Q: What does DFT (PBEsol) give for a neutral vanadium interstitial in V4AgLuO12 in P-1 (36-atom cell)?
A: The theoretical widest band gap in the vicinity of the Fermi level is 0.973 eV and the theoretical energy gap between occupied and unoccupied states is 0.026 eV.

Q: What does HSEsol give for P substituting for S (next to 1 Mg and 3 Zn) in Mg2CdZnS4 in R3m (1 in 16) (remark: doubtful)?
A: The theoretical widest band gap in the vicinity of the Fermi level is 1.604 eV, the net spin magnetic moment per cell is 1 Bohr magnetons and the maximum local spin moment is 0.311 Bohr magnetons.

Q: What does HSE06@PBE give for a neutral Cl vacancy in antifluorite K2PtCl6 in Fm-3m (36-atom cell)?
A: The theoretical widest band gap in the vicinity of the Fermi level is 1.843 eV, the theoretical energy gap between occupied and unoccupied states is 1.843 eV, the net spin magnetic moment per cell is 1 Bohr magnetons and the maximum local spin moment is 0.458 Bohr magnetons.

Task: estimate the DFT-LDA result for Sn substituting for Al (next to 3 As and 1 P) in ordered AlP0.5As0.5 in R3m (1 in 14).
Answer: theoretical widest band gap in the vicinity of the Fermi level 1.343 eV and theoretical energy gap between occupied and unoccupied states 0.000 eV

Q: What does DFT-LDA give for ScInGa2O6 in R3?
A: The theoretical widest band gap in the vicinity of the Fermi level is 2.669 eV and the theoretical energy gap between occupied and unoccupied states is 2.669 eV.

Q: What does r2SCAN+D3(BJ) give for ordered Al0.5In0.5GaO3 in R3?
A: The theoretical widest band gap in the vicinity of the Fermi level is 3.511 eV and the theoretical energy gap between occupied and unoccupied states is 3.511 eV.

Q: What does DFT (PBEsol) give for a neutral S-on-Se antisite in Zn2SSe in R3m (28-atom cell)?
A: The theoretical widest band gap in the vicinity of the Fermi level is 1.480 eV and the theoretical energy gap between occupied and unoccupied states is 1.480 eV.

Task: estimate the DFT (r2SCAN) result for a neutral P vacancy (site 1 of 2) in a sheet of AgP2BiSe6 (30-atom cell).
Answer: theoretical widest band gap in the vicinity of the Fermi level 0.739 eV and theoretical energy gap between occupied and unoccupied states 0.000 eV

Task: estimate the hybrid DFT (HSE06) result for a neutral As vacancy (next to 3 Al and 1 Ga) in Al2GaPAs2 in P3m1 (under +1.5% of biaxial strain in the (0001) plane (on the ordered crystal's own axes), 24-atom cell) (remark: doubtful).
Answer: theoretical widest band gap in the vicinity of the Fermi level 0.770 eV, net spin magnetic moment per cell 0.500 Bohr magnetons and maximum local spin moment 0.039 Bohr magnetons

Task: estimate the hybrid DFT (HSE06) result for a neutral O vacancy (next to 4 Ba and 2 Sr) in Ba5SrO6 in C2/m (24-atom cell) (remark: doubtful: the moment doesn't fit the electron count, so bands are partly filled on this k-mesh).
Answer: theoretical widest band gap in the vicinity of the Fermi level 2.129 eV, theoretical energy gap between occupied and unoccupied states 0.000 eV, net spin magnetic moment per cell 1 Bohr magnetons and maximum local spin moment 0.042 Bohr magnetons

Q: What does DFT (PBEsol) give for a neutral Ge vacancy in scheelite-type hafnium germanate (24-atom cell)?
A: The theoretical widest band gap in the vicinity of the Fermi level is 3.305 eV and the theoretical energy gap between occupied and unoccupied states is 0.247 eV.

Q: What does hybrid DFT (HSE06) give for In substituting for Zn (site 3 of 3) in Zn6Te5Se in P31m (5.56% In) (remark: doubtful: the k-mesh, or the interpolation on it, may be too coarse)?
A: The theoretical widest band gap in the vicinity of the Fermi level is 1.430 eV, the net spin magnetic moment per cell is 1 Bohr magnetons and the maximum local spin moment is 0.192 Bohr magnetons.